Calculated properties

rev-vdW-DF2 run on Al(N(CH3)2)(dmap) adsorbed on Al/Cu-terminated η2-CuAl(001) (axes b < c < a), dmap: 1-dimethylamino-2-propoxide finished: length of the longest Al-N bond within the adsorbed species = 2.15 Å, length of the longest C-N bond within the adsorbed species = 1.49 Å